Computed values

Within transition-state theory on rev-vdW-DF2//r2SCAN+rVV10, the reaction H2 → H* + H* on W(110) + (2×1)-O(3-fold hollow) at θ = 1/2 (1.13 nm² periodic slab, gas held at 10 Pa) (remark: r2SCAN+rVV10 missed its lab check on barriers; assumes that the H is carried off; the saddle may be that of another motion; with estimated vibrations) is found to have a log10(r$_{net}$ / s⁻¹) per site at 150 °C, competing reactions neglected of 2.6, a log10(r$_{net}$ / s⁻¹) per site at 250 °C, competing reactions neglected of 2.8, a log10(r$_{net}$ / s⁻¹) per site at 350 °C, competing reactions neglected of 3.0 and a log10(r$_{net}$ / s⁻¹) per site at 450 °C, competing reactions neglected of 3.2. Within transition-state theory on r2SCAN+rVV10, the reaction O-[C3H9Si]* + MoOF4 → O-MoOF3* + [C3H9Si]F at a full inhibitor layer of (dimethylamino)trimethylsilane (bound by SiMe3(NMe2) + H* → SiC3H9* + C2H7N; 2.7 per nm²), less one molecule per cell, on a-Al$_{2}$O$_{3}$ slab with 7.2 surface OH per nm² (1.11 nm² periodic slab, gas held at 10 Pa) (remark: not checked against measurements; an unconfirmed saddle; one patch of a glass that a learned potential made; the slab has a lower form; with estimated vibrations) is found to have a log10(r$_{net}$ / s⁻¹) per site at 250 °C, competing reactions neglected of 2.0, a log10(r$_{net}$ / s⁻¹) per site at 400 °C, competing reactions neglected of 1.8 and a log10(r$_{net}$ / s⁻¹) per site at 550 °C, competing reactions neglected of 1.3. Within transition-state theory on optB88-vdW//r2SCAN+rVV10, the reaction CF3C2H4SH → C3H4F3S* + H* (by C-H scission) on clean (111) surface of copper (0.88 nm² periodic slab, gas held at 10 Pa) (remark: r2SCAN+rVV10 missed its lab check on sticking probabilities; assumes that the H is carried off; with estimated vibrations) is found to have a log10(r$_{net}$ / s⁻¹) per site at 150 °C, competing reactions neglected of -8.9, a log10(r$_{net}$ / s⁻¹) per site at 250 °C, competing reactions neglected of -7.3, a log10(r$_{net}$ / s⁻¹) per site at 350 °C, competing reactions neglected of -6.2 and a log10(r$_{net}$ / s⁻¹) per site at 450 °C, competing reactions neglected of -5.3. The reaction N-H* + Hf(NMe2)4 → N-Hf(NMe2)3* + HNMe2 (Hf(NMe2)4 = tetrakis(dimethylamido)hafnium) at a full inhibitor layer of acetic acid (bound by AcOH + NH2* → C2H3O2* + NH3; 4.3 per nm²), less one molecule per cell, on amorphous Si3N4 with 4.3 NH2 and 4.3 NH per nm² (1.16 nm² cell, gas at 10 Pa) was studied in transition-state theory on rev-vdW-DF2//r2SCAN+rVV10 (remark: not checked against measurements; its edge-sharing tetrahedra may be unusually reactive; one patch of a glass that a learned potential made; the slab has a lower form; with estimated vibrations), where its log10(r$_{net}$ / s⁻¹) per site at 150 °C, competing reactions neglected equals -9.2, its log10(r$_{net}$ / s⁻¹) per site at 250 °C, competing reactions neglected equals -8.4 and its log10(r$_{net}$ / s⁻¹) per site at 350 °C, competing reactions neglected equals -7.8.